Computed values

Within r2SCAN, Y2Pt4PbGe (space group P-6m2) ((2,2) superlattice) is found to have a density of states within about 0.4 eV of the Fermi energy of 0.424 states/eV per atom.

Within PBEsol, Al4N2PAs (space group Amm2) is found to have a density of states within about 0.4 eV of the Fermi energy of 0.148 states/eV per atom.

Within LDA, Sr2Fe2As2N (space group C2/m) is found to have a density of states within about 0.4 eV of the Fermi energy of 0.593 states/eV per atom.

HfNbSi2C4 (space group Pm) ((1,1) superlattice) was studied in rSCAN, where its density of states within about 0.4 eV of the Fermi energy equals 0.270 states/eV per atom.

CrN (space group Pnma) was studied in r2SCAN-L, where its density of states within about 0.4 eV of the Fermi energy equals 0.677 states/eV per atom.

HfTaTe2Se2 (space group Cm) was studied in rVV10, where its density of states within about 0.4 eV of the Fermi energy equals 0.489 states/eV per atom.

Within r2SCAN, WB2 (space group R-3m) is found to have a density of states within about 0.4 eV of the Fermi energy of 0.267 states/eV per atom.

Pt4CoNi (space group P4/nmm) was studied in r2SCAN, where its density of states within about 0.4 eV of the Fermi energy equals 0.871 states/eV per atom, its spin polarization near the Fermi level equals -53.22 % and its largest atomic spin magnetic moment equals 2.260 μ_B.

Within optB88-vdW, Ba2Ga6SiGe (space group Amm2) ((1,1) superlattice) (remark: doubtful) is found to have a density of states within about 0.4 eV of the Fermi energy of 0.259 states/eV per atom.

NbCo2 (space group Fd-3m) was studied in AM05, where its density of states within about 0.4 eV of the Fermi energy equals 1.503 states/eV per atom.

Within LDA (VWN), ZrTiMn4 (space group F-43m) is found to have a density of states within about 0.4 eV of the Fermi energy of 1.349 states/eV per atom, a spin polarization near the Fermi level of 13.35 % and a largest atomic spin magnetic moment of 0.518 μ_B.

Within r2SCAN, Ti2In (space group Cmcm) is found to have a density of states within about 0.4 eV of the Fermi energy of 0.951 states/eV per atom.

Within HSE06, Pd4CoNi (space group P4/nmm) is found to have a density of states within about 0.4 eV of the Fermi energy of 0.318 states/eV per atom, a spin polarization near the Fermi level of -36.78 % and a largest atomic spin magnetic moment of 2.427 μ_B.

Within r2SCAN+rVV10, ZrTiSeTe3 (space group Pm) is found to have a density of states within about 0.4 eV of the Fermi energy of 0.362 states/eV per atom.

Within PBEsol, V5Pt (space group Cmmm) is found to have a density of states within about 0.4 eV of the Fermi energy of 0.874 states/eV per atom.

Within LDA, SrIrO3 (space group Cmcm) is found to have a density of states within about 0.4 eV of the Fermi energy of 0.516 states/eV per atom and a largest atomic spin magnetic moment of 0.000 μ_B.

Within LDA, Zr3Ti3Sn2 (space group P-6m2) ((1,1) superlattice) is found to have a density of states within about 0.4 eV of the Fermi energy of 1.202 states/eV per atom.

Within LDA, FePdNi4 (space group P-3m1) ((1,1) superlattice) is found to have a density of states within about 0.4 eV of the Fermi energy of 1.411 states/eV per atom, a spin polarization near the Fermi level of -50.08 % and a largest atomic spin magnetic moment of 2.532 μ_B.

Within MS-B86bl, Cd2HfAlPd4 (space group P4/nmm) ((2,2) superlattice) is found to have a density of states within about 0.4 eV of the Fermi energy of 0.454 states/eV per atom.

Within r2SCAN, Sc2Ag2Cu2InGa (space group P-4m2) ((1,1) superlattice) is found to have a density of states within about 0.4 eV of the Fermi energy of 0.353 states/eV per atom.

Within r2SCAN-L, Au (space group P6/mmm) is found to have a density of states within about 0.4 eV of the Fermi energy of 0.276 states/eV per atom.

Hf2AgN (space group P63/mmc) was studied in r2SCAN+SOC, where its density of states within about 0.4 eV of the Fermi energy equals 0.429 states/eV per atom.

Within r2SCAN, MgTaPt2 (space group P4/mmm) is found to have a density of states within about 0.4 eV of the Fermi energy of 0.400 states/eV per atom, a VRH shear modulus G of 94.42 GPa, an E_VRH of 241.0 GPa, a C11 of 340.1 GPa, a C12 of 87.01 GPa and a C13 of 130.2 GPa.

Within r2SCAN, NbMoN2 (space group P6_3/mmc) is found to have a density of states within about 0.4 eV of the Fermi energy of 0.275 states/eV per atom.

Within MS-PBEl, Ru3P2 (space group P-3m1) is found to have a density of states within about 0.4 eV of the Fermi energy of 0.562 states/eV per atom.

PdAgAuSe (space group Amm2) ((1,1) superlattice) was studied in HSE06, where its density of states within about 0.4 eV of the Fermi energy equals 0.190 states/eV per atom.

Within r2SCAN, AlB2-type LuB2 (space group P6/mmm) is found to have a density of states within about 0.4 eV of the Fermi energy of 0.257 states/eV per atom, a VRH shear modulus G of 183.9 GPa, an E_VRH of 413.0 GPa, a C11 of 444.9 GPa, a C12 of 45.75 GPa and a C13 of 74.14 GPa.

Within r2SCAN+D3(BJ), MnS2 (space group P6_3/mmc) (remark: doubtful: it relaxed to a cell whose proportions differ from the given one's by over 8%) is found to have a density of states within about 0.4 eV of the Fermi energy of 0.342 states/eV per atom, a spin polarization near the Fermi level of 67.06 % and a largest atomic spin magnetic moment of 3.382 μ_B. In the lab, MnS2 (pyrite, Pa-3) shows an ordered moment of 5 μB (for Mn).

CaLaTeSe (space group P4/mmm) ((1,1) superlattice) was studied in WC, where its density of states within about 0.4 eV of the Fermi energy equals 0.389 states/eV per atom.

MgSc2O (space group R-3m) was studied in HSE06, where its density of states within about 0.4 eV of the Fermi energy equals 0.462 states/eV per atom.

Within PBEsol, NbMoCN (space group P-6m2) (4 + 4 superlattice) is found to have a density of states within about 0.4 eV of the Fermi energy of 0.510 states/eV per atom.

Within HSE12, MnP-type PdSi (space group Pnma) is found to have a density of states within about 0.4 eV of the Fermi energy of 0.192 states/eV per atom.